Computed values

compound; space group; system; functional; result
Co4Fe5Ni; P2/m; -; GGA-PBEsol; average volume per atom 10.9 A^3/atom
chalcopyrite zinc tin antimonide; -; -; PET-OMat-S (machine-learned potential); average volume per atom 32.8 A^3/atom
AlNi12Sb3; P4/mmm; -; vdW-DF-C09; density of states within about 0.4 eV of the Fermi energy 0.708 states/eV per atom
Ru4WTi5; P4/mmm; -; r2SCAN+SOC; average volume per atom 14.7 A^3/atom
Ti6IrBi; Pm-3; at 3 GPa; GGA-PBEsol; density of states within about 0.2 eV of the Fermi energy 1.109 states/eV per atom
K2GeI6; I4/m; -; revTPSS; average volume per atom 38.5 A^3/atom
NiFeAg2Co6; Amm2; -; r2SCAN meta-GGA; average volume per atom 12.6 A^3/atom
CrNa3I6; P-31c; -; GGA-PBEsol; "G_VRH 4.73 GPa; E_Hill 12.74 GPa; stiffness matrix element C11 20.34 GPa; stiffness matrix element C12 13.07 GPa; stiffness matrix element C13 9.83 GPa; stiffness matrix element C33 19.48 GPa"